First-principles data

compound, symmetry, case, experimental value, theory, remark, result
alpha-Ti3AlC2, -, -, -, r²SCAN, -, density of states within about 0.4 eV of the Fermi energy 0.297 states/eV per atom
ScCu4P2, P42/mnm, "neutral Sc-on-Cu antisite, 28-atom cell", -, HISS, -, density of states within about 0.4 eV of the Fermi energy 0.187 states/eV per atom
Ba3Ga2Si2, "Immm, no. 71", "neutral point defect v_Si, 35-atom cell", -, HSE, -, density of states within about 0.4 eV of the Fermi energy 0.384 states/eV per atom
Sc3HfAl8, R3m, "Y substituting for Sc (next to 12 Al, 1 Hf and 3 Sc), 1 in 12", -, r2SCAN+SOC, -, density of states within about 0.4 eV of the Fermi energy 0.450 states/eV per atom
Sc3CoAu2, "P4/mmm, no. 123", "point defect Nb_Sc (13-fold site), 1 in 12", -, HSE, -, density of states within about 0.4 eV of the Fermi energy 0.478 states/eV per atom; degree of spin polarisation around E_F 9.27 %; highest spin moment of any atom 1.815 μB
La2RuPt3As4, "P-4m2, no. 115", -, -, rev-vdW-DF2, -, density of states within about 0.4 eV of the Fermi energy 0.509 states/eV per atom
PdGa5, "I4/mcm, no. 140", -, -, AM05, doubtful, density of states within about 0.4 eV of the Fermi energy 0.249 states/eV per atom
Zr2S3, "P-31c, no. 163", -, -, r2SCAN+SOC, -, density of states within about 0.4 eV of the Fermi energy 0.422 states/eV per atom
D019 Mn3Ga, -, -, "ordered moment = 2.4 μB (D0_19, for Mn)", AM05, not the ground state, density of states within about 0.4 eV of the Fermi energy 1.201 states/eV per atom; degree of spin polarisation around E_F -12.04 %; highest spin moment of any atom 3.046 μB
Ru2Si, C2/m, "neutral Ru vacancy (12-fold site), 36-atom cell", -, HSE, -, density of states within about 0.4 eV of the Fermi energy 0.420 states/eV per atom
TaRh(001) slab, "Pmma, no. 51", 14.3 Å film, -, HSE, -, density of states within about 0.4 eV of the Fermi energy 0.702 states/eV per atom
Zr5CoPb3, "P63/mcm, no. 193", "point defect Al_Co, 1 in 4", -, GGA-PBEsol, -, density of states within about 0.4 eV of the Fermi energy 0.825 states/eV per atom
Pt2PdAl, Fmmm, -, -, HSE, -, density of states within about 0.4 eV of the Fermi energy 0.403 states/eV per atom
Bi2Te3-type In2Te3, R-3m, "Ta substituting for In, 7.14% Ta", -, rVV10, -, density of states within about 0.4 eV of the Fermi energy 0.385 states/eV per atom
Ti3FeIr2, "P4/mmm, no. 123", -, -, GGA-PBEsol, -, density of states within about 0.4 eV of the Fermi energy 0.832 states/eV per atom
Th3P4-type La3Se4, -, "point defect I_Se, 1 in 16", -, optB88-vdW, -, density of states within about 0.4 eV of the Fermi energy 0.626 states/eV per atom
Ca3HfPd4, P4/mmm, "Ti substituting for Hf, 1 in 4", -, r2SCAN+SOC, -, density of states within about 0.4 eV of the Fermi energy 0.498 states/eV per atom
Pt3Pd5, "R-3m, no. 166", "neutral point defect v_Pd (site 1 of 3), 32-atom cell", -, HSE03, -, density of states within about 0.4 eV of the Fermi energy 1.187 states/eV per atom
SrIr2B2, "Fddd, no. 70", "point defect Ga_B, 1 in 12", -, v2-sregTM, -, density of states within about 0.4 eV of the Fermi energy 0.200 states/eV per atom
RhAg7, "Fm-3m, no. 225", -, -, HSE, -, density of states within about 0.4 eV of the Fermi energy 0.312 states/eV per atom
TiRhCu, Cmcm, -, -, rMS-RPBEl, -, density of states within about 0.4 eV of the Fermi energy 0.694 states/eV per atom
Ba2MoCrO6, "Fm-3m, no. 225", "point defect Nb_Mo, 1 in 4", -, GGA-PBEsol, -, density of states within about 0.4 eV of the Fermi energy 0.212 states/eV per atom; degree of spin polarisation around E_F -69.87 %; net spin magnetisation per cell 9 μB; highest spin moment of any atom 2.138 μB
KBaTa2O6, "Fm-3m, no. 225", "neutral point defect K_i, 30-atom cell", -, SG4, -, density of states within about 0.4 eV of the Fermi energy 0.183 states/eV per atom
La3AgAl3Ge2, "P31m, no. 157", "neutral point defect v_Al, 27-atom cell", -, LDA, -, density of states within about 0.4 eV of the Fermi energy 0.467 states/eV per atom
1T-HfTe2, -, -, -, r²SCAN, -, density of states within about 0.4 eV of the Fermi energy 0.192 states/eV per atom
CaCu3O4, "Pm-3n, no. 223", "neutral point defect v_O, 32-atom cell", -, optPBE-vdW, -, density of states within about 0.4 eV of the Fermi energy 0.393 states/eV per atom
fcc Cu, -, "point defect Be_Cu, 3.7% Be", -, GGA-PBEsol, doubtful, density of states within about 0.4 eV of the Fermi energy 0.276 states/eV per atom
Cr2B, "I4/mcm, no. 140", "point defect S_B, 1 in 8", -, HSE, -, density of states within about 0.4 eV of the Fermi energy 0.510 states/eV per atom
ThRuSi3, "I4mm, no. 107", "point defect Al_Si (4-fold site), 1 in 15", -, GGA-PBEsol, -, density of states within about 0.4 eV of the Fermi energy 0.389 states/eV per atom
Au7Al5, "C2/m, no. 12", "point defect Ag_Au (next to 4 Al and 9 Au), 1 in 21", -, HSE, -, density of states within about 0.4 eV of the Fermi energy 0.211 states/eV per atom
Ta2PdSe6, "C2/m, no. 12", "point defect Nb_Ta, 1 in 6", -, vdW-DF2, -, density of states within about 0.4 eV of the Fermi energy 0.182 states/eV per atom
Mg2ScTi3S8, "R-3m, no. 166", "neutral point defect v_Ti, 28-atom cell", -, r²SCAN, -, density of states within about 0.4 eV of the Fermi energy 0.311 states/eV per atom